crystal & case & method & remark & quadrupole coupling eQVzz/h of ⁹¹Zr [MHz] & net spin on the atom (in its Voronoi cell) [electrons] \\
\hline
baddeleyite (ZrO2) & H_i–Al_Zr complex, charge +1, spin 1/2, about C1 symmetry, nucleus: Zr with 7 O at 2.02 to 2.33 Å, 2.14 Å from the atom with the most spin & PBEsol on HSE06 geometries & a lower, rearranged state exists & -28.0 & -0.011 \\